Calculated properties

crystal  method  remark  log₁₀ of the forward rate constant k_f (s⁻¹) at 200 °C  log₁₀ of the forward rate constant k_f (s⁻¹) at 300 °C  log₁₀ of the forward rate constant k_f (s⁻¹) at 400 °C
the reaction CH3CHI* → CH2CHI* + H* on Ru(0001)  harmonic transition-state theory on optB88-vdW//rev-vdW-DF2  the same calculation in rev-vdW-DF2 missed its lab check on barriers; a reactant or product has no intact minimum; further bonds break past the saddle  13.0  13.1  13.1